At the harmonic transition-state theory on rev-vdW-DF2 level, scission of surface-bound CNCNC into surface-bound CNC and CN on Ni(111) (remark: this method missed its lab check on barriers) shows a log10 of the forward rate constant in s⁻¹ (200 °C) of 6.5, a log10 of the forward rate constant in s⁻¹ (300 °C) of 7.7, a log10 of the forward rate constant in s⁻¹ (400 °C) of 8.6 and a log10 of the backward rate constant in s⁻¹ (300 °C, per site at unit coverages) of 6.1. At the r²SCAN ΔSCF on r²SCAN+rVV10 geometries level, a Si atom (bonded to O and 3 C) of intact adsorbed SiMe3(OMe) on bare Cu(111) (coverage 1.14 per nm²) (remark: not checked against measurements) shows an initial-state part of the Si 2p3/2 shift (relative to Si bonded to O and 3 C in gaseous SiMe3(OMe), after adding the adsorbate-free surface's work function) of 1.34 eV. At the RPBE//rev-vdW-DF2 level, the reaction TiBr3* → TiBr2* + Br* on Si/Ti-terminated C54-TiSi2(131) (axes a < b < c) (remark: this method puts whole depositions too far uphill) shows a reaction energy (each species adsorbed separately) of -0.21 eV. At the harmonic transition-state theory on RPBE//rev-vdW-DF2 level, the reaction SiH2OC(CH3)(CHC(CH3)(O))* → SiHOC(CH3)(CHC(CH3)(O))* + H* on Si-terminated NiSi2(111) shows a log10 of the forward rate constant in s⁻¹ (200 °C) of 8.0, a log10 of the forward rate constant in s⁻¹ (300 °C) of 8.8, a log10 of the forward rate constant in s⁻¹ (400 °C) of 9.4 and a log10 of the backward rate constant in s⁻¹ (300 °C, per site at unit coverages) of 6.8. At the DFT-LDA level, Y-doped rutile TiO2 with 2 Y replacing Ti and 1 O vacancy per 8 formula units (most stable configuration considered, (110) epilayer with -2% biaxial strain, P1 symmetry, undistorted rutile axes ordered so that a ≤ b) (remark: not checked against measurements; for one orientation of the dopants) shows a lattice constant a of 4.707 Å, a lattice constant b of 4.735 Å, a lattice constant c of 3.043 Å, a volume per formula unit of 33.56 Å³ and a largest deviation of a cell angle from 90° of 8.3 degrees. According to PBEsol ΔSCF on r²SCAN+rVV10 geometries, a surface Ru atom (bonded to 9 Ru, and to F of the adsorbate; 1.2 Å below the adsorbate-free surface's top heavy atom) beside adsorbed atomic F on Ru(0001)-(2×2) with 0.25 ML of O in hcp sites (θ = 0.99 nm⁻²) (remark: its lab check passed, but had no case like this) has a core-level Ru 3d5/2 binding energy (from the Fermi level, calibrated to one measured line) of 280.06 eV and a core-level Ru 3d5/2 binding-energy shift (relative to the substrate's own line) of 0.07 eV. At the HSE06-D3//r²SCAN+rVV10 level, Hf(NMe2)4 adsorbed on fluorinated monoclinic ZrO2(-111), with 18.0 F per nm² (coverage 0.75 × 10¹⁴ cm⁻², molecular state) (remark: not checked against measurements; the surface is metastable, as it has a lower form; a bond of the surface opens) shows an adsorption energy (negative if bound) of -2.45 eV. According to HISS, interstitial H near the SiO2/Si(110) interface (5.2 Å into the amorphous SiO2 from interface 2, bonded to 1 O at charge +1, bonded to 1 Si at charge -1, Fermi level at the VBM of Si, against H2 molecules) (remark: one site in one model; its depth differs with its charge; not checked against measurements) has a formation energy (charge +1) of 0.25 eV and a formation energy (charge -1) of 3.33 eV. At the RPBE-D3//r²SCAN+rVV10 level, NiCp2 adsorbed on hydroxylated anatase TiO2(001), with 4.7 terminal OH per nm² (coverage 0.78 per nm², intact) (remark: not checked against measurements; the gap nearly closes, so it's sensitive to the cell and method; the real surface's reconstruction is left out) shows an adsorption energy (negative if bound) of -0.84 eV. According to PBE0-D3(BJ)//ωB97X-D3(BJ), the gas-phase dissociative electron attachment e⁻ + SiPh(OMe)3 → SiPh(OMe)2 + OCH3⁻ (remark: not checked against measurements) has a thermochemical threshold energy at 0 K of 3.56 eV. At the LAK on r²SCAN geometries level, an H atom (of a hydroxyl; nearest O at 0.970 and 2.08 Å; its O has Zn at 2.06 Å (which has 4 O), In at 2.30 Å (6 O), In at 2.37 Å (6 O)) at interstitial H (charge -1; as a hydroxyl; nearest metals Zn at 2.7 Å, In at 2.7 Å, In at 2.8 Å, Zn at 2.8 Å and In at 3.0 Å) in indium zinc oxide (amorphous, 1 In per 1 Zn) (remark: such values missed their lab check, which had only other elements; a learned potential made the glass; it may ionize in a larger cell; metals trap two of the electrons, and in HSE06 such forms are almost never as stable as charge +1; includes a lasting rearrangement of the glass) shows a quadrupole coupling C_Q of ²H of 0.283 MHz and a field-gradient asymmetry η of 0.02. According to r²SCAN+rVV10//rev-vdW-DF2, the step in which adsorbed H2O and adsorbed I react to give adsorbed HI and adsorbed OH on Co/Si-terminated CoSi(100) (remark: the same calculation in rev-vdW-DF2 missed its lab check; the slab's lower magnetic state isn't used) has an activation barrier from the separately adsorbed reactants of 0.77 eV.